Aniline adsorbed on (NH2 + H)/Si(100)-(2×1) (1 NH2 and 1 H per dimer, all NH2 on the same side of the row) (1.18 nm² surface unit cell) was studied in transition-state theory on rev-vdW-DF2//r2SCAN+rVV10 (remark: not checked against measurements), where its Arrhenius activation energy of molecular desorption at 250 °C equals 0.53 eV, its log10 of the rate constant for non-dissociative desorption in s⁻¹ at 150 °C equals 10.6, its log10 of the rate constant for non-dissociative desorption in s⁻¹ at 250 °C equals 11.8, its log10 of the rate constant for non-dissociative desorption in s⁻¹ at 350 °C equals 12.6 and its log10 of the rate constant for non-dissociative desorption in s⁻¹ at 450 °C equals 13.1.
Within transition-state theory on r2SCAN+rVV10, MoO2Cl2 adsorbed on a full inhibitor layer of bis(dimethylamino)dimethylsilane (bound by SiMe2(NMe2)2 → SiC6H17N2* + ½ H2; 2.0 per nm²) on bare (110) face of molybdenum (1.54 nm² surface unit cell) (remark: not checked against measurements; the adsorbed precursor is ionized, so this holds only at about one per cell; with estimated vibrations) is found to have an Arrhenius activation energy of molecular desorption at 400 °C of 1.30 eV, a log₁₀ of the Arrhenius prefactor for desorption of the intact molecule, in s⁻¹, at 400 °C of 16.4, a log10 of the rate constant for non-dissociative desorption in s⁻¹ at 250 °C of 3.8, a log10 of the rate constant for non-dissociative desorption in s⁻¹ at 400 °C of 6.7 and a log10 of the rate constant for non-dissociative desorption in s⁻¹ at 550 °C of 8.4.
(tert-butylimido)tris(dimethylamido)tantalum adsorbed on amorphous SiO2 with a methylated surface, used as a model of SiOCH, having 2.8 Si-CH3 and 1.4 OH per square nanometer (1.45 nm² surface unit cell) was studied in transition-state theory on r2SCAN+rVV10 (remark: not checked against measurements; one patch of a glass that a learned potential made; the slab may have a lower form), where its Arrhenius activation energy of molecular desorption at 250 °C equals 0.95 eV, its log₁₀ of the Arrhenius prefactor for desorption of the intact molecule, in s⁻¹, at 250 °C equals 22.0, its log10 of the rate constant for non-dissociative desorption in s⁻¹ at 150 °C equals 10.7 and its log10 of the rate constant for non-dissociative desorption in s⁻¹ at 250 °C equals 12.9.
Within transition-state theory on optB88-vdW//r2SCAN+rVV10, tricarbonyl(trimethylenemethane)ruthenium adsorbed on a full inhibitor layer of bis(dimethylamino)dimethylsilane (bound by SiMe2(NMe2)2 + H* → SiC4H12N* + C2H7N; 1.4 per nm²) on Cu2O(100) with a bridging OH density of 5.6 nm⁻², as a model of the native oxide on Cu (1.43 nm² surface unit cell) (remark: not checked against measurements; with estimated vibrations) is found to have an Arrhenius activation energy of molecular desorption at 250 °C of 0.65 eV, a log10 of the rate constant for non-dissociative desorption in s⁻¹ at 150 °C of 9.8, a log10 of the rate constant for non-dissociative desorption in s⁻¹ at 250 °C of 11.3 and a log10 of the rate constant for non-dissociative desorption in s⁻¹ at 350 °C of 12.3.
Within transition-state theory on ωB97M-V//r2SCAN+rVV10, bis(acetylacetonato)dioxomolybdenum adsorbed on a full inhibitor layer of acetic acid (bound by AcOH + NH2* → C2H3O2* + NH3; 4.3 per nm²) on amorphous Si3N4 with 4.3 NH2 and 4.3 NH per nm² (1.16 nm² cell) (remark: not checked against measurements; one patch of a glass that a learned potential made; the slab has a lower form; with estimated vibrations) is found to have an Arrhenius activation energy of molecular desorption at 250 °C of 1.00 eV, a log10 of the rate constant for non-dissociative desorption in s⁻¹ at 150 °C of 6.7, a log10 of the rate constant for non-dissociative desorption in s⁻¹ at 250 °C of 9.0 and a log10 of the rate constant for non-dissociative desorption in s⁻¹ at 350 °C of 10.5.
Tetrakis(dimethylamido)hafnium adsorbed on a full inhibitor layer of trimethoxy(propyl)silane (bound by Si(nPr)(OMe)3 + H* → SiC5H13O2* + CH4O; 1.6 per nm²) on amorphous Ta2O5 with 4.7 OH per nm² (1.27 nm² cell) was studied in transition-state theory on ωB97M-V//r2SCAN+rVV10 (remark: not checked against measurements; one patch of a glass that a learned potential made; the slab has a lower form; with estimated vibrations), where its Arrhenius activation energy of molecular desorption at 250 °C equals 0.87 eV, its log10 of the rate constant for non-dissociative desorption in s⁻¹ at 150 °C equals 8.7, its log10 of the rate constant for non-dissociative desorption in s⁻¹ at 250 °C equals 10.7 and its log10 of the rate constant for non-dissociative desorption in s⁻¹ at 350 °C equals 12.1.
Bis(ethylcyclopentadienyl)ruthenium adsorbed on a full inhibitor layer of ethanol (bound by EtOH + OH* → C2H5O* + H2O; 4.1 per nm²) on a-TiO2 with an OH site density of 4.1 sites/nm² (1.46 nm² surface unit cell) was studied in transition-state theory on rev-vdW-DF2//r2SCAN+rVV10 (remark: not checked against measurements; one patch of a glass that a learned potential made; with estimated vibrations), where its Arrhenius activation energy of molecular desorption at 250 °C equals 0.55 eV, its log10 of the rate constant for non-dissociative desorption in s⁻¹ at 150 °C equals 11.6 and its log10 of the rate constant for non-dissociative desorption in s⁻¹ at 250 °C equals 12.9.
Within transition-state theory on optB88-vdW//r2SCAN+rVV10, (cyclopentadienyl)trimethoxohafnium adsorbed on hydroxylated (-111) surface of monoclinic ZrO2, with 4.5 bridging OH groups per nm² (1.33 nm² surface unit cell) (remark: not checked against measurements; includes a rearrangement of the surface) is found to have an Arrhenius activation energy of molecular desorption at 250 °C of 3.19 eV, a log10 of the rate constant for non-dissociative desorption in s⁻¹ at 150 °C of -14.2, a log10 of the rate constant for non-dissociative desorption in s⁻¹ at 250 °C of -6.9, a log10 of the rate constant for non-dissociative desorption in s⁻¹ at 350 °C of -2.0 and a log10 of the rate constant for non-dissociative desorption in s⁻¹ at 450 °C of 1.5.